DFT results

| Compound | Symmetry | System | Theory | Remark | Calculated smallest direct gap [eV] |
|---|---|---|---|---|---|
| Ag₃Na₂RbP₂ | #166 | - | GGA-PBEsol | - | 0.542 |
| Ag₃Sc₃Te₂Se₄ | #12 | - | HSE06 | - | 1.802 |
| C22H17N | C2 | at 3 GPa | rVV10 | doubtful: the cell isn't fully relaxed | 2.609 |
| hexagonal lanthanum oxysulfide | #164 | - | r²SCAN | - | 3.592 |